Calculated properties

- ScAl3 [#221], L12, balanced biaxial stretching of the (111) plane (equal strains), normal direction free to relax: r²SCAN (remark: past the first instability in r2SCAN) distance between the Al-Al neighbours that the load stretches most (at 24% biaxial strain) 3.580 Å, distance between the Al-Al neighbours that the load stretches most (at 26% biaxial strain) 3.638 Å
- Al3Nb [#139], D022 structure, [001] tensile loading, all other stress components relaxed to zero: r²SCAN distance between the Al-Al neighbours that the load stretches most (at 12.5% tensile strain) 3.068 Å, distance between the Al-Al neighbours that the load stretches most (at 15% tensile strain) 3.109 Å